At the WC level, ordered SnS0.5Se0.5 (P4/mmm) (uniaxial [100] strain of +1.6%) shows a mean atomic volume of 25.8 A^3/atom.
According to PBEsol, BaYSiH (P-6m2) has a mean atomic volume of 24.2 A^3/atom.